crystal, system, theory, remark, result
bare r-SnO2(110) (rutile phase), "surface Sn atom (bonded to 5 O, and to Cl of the adsorbate; 1.3 Å below the adsorbate-free surface's top heavy atom) beside reacted SiMe3Cl (split into C3H9Si (on O) and Cl (on Sn)), adsorbate coverage of 0.78 per nm²", r2SCAN ΔSCF on r2SCAN+rVV10 geometries, "its lab check passed, but had no case like this; other products may be lower; less sure, as electrons probably drifted into a level that the hole pulls down", XPS chemical shift of Sn 3d5/2 from the substrate component 0.22 eV; final-state term of ΔE_B(Sn 3d5/2) relative to the substrate peak 0.08 eV
"hydroxylated monoclinic HfO2(-111), with 2.3 terminal OH and 2.3 bridging OH per nm²", "Sn atom (in C4H12N2Sn; bonded to 2 N, and to 2 O of the surface) of the adsorbed product of the step O-H* + O-Sn(NMe2)3* → (O)2Sn(NMe2)2* + HNMe2 (earlier: Sn(NMe2)4 binds at O-H and loses NMe2 as HNMe2), coverage 0.76 per nm²", PBEsol ΔSCF on r2SCAN+rVV10 geometries, not checked against measurements; the product may have lower forms, Sn 3d5/2 core-level shift vs. Sn bonded to 4 N in gas-phase tetrakis(dimethylamido)tin 0.28 eV
amorphous InGaZnO4 with 6.9 OH groups/nm², "Sn atom (in C4H13N2OSn; bonded to O and 2 N, and to 3 O of the surface) of the adsorbed product of the step O-Sn(NMe2)3* + H2O → O-Sn(NMe2)2(OH)* + HNMe2 (earlier: Sn(NMe2)4 binds at O-H and loses NMe2 as HNMe2), adsorbate coverage of 0.86 per nm²", HSE06 ΔSCF on r2SCAN+rVV10 geometries, "not checked against measurements; one small patch, and a learned potential made the glass; the surface is metastable, as it has a lower form; the product may have lower forms", Sn 3d5/2 core-level shift vs. Sn bonded to 4 N in gas-phase tetrakis(dimethylamido)tin -0.68 eV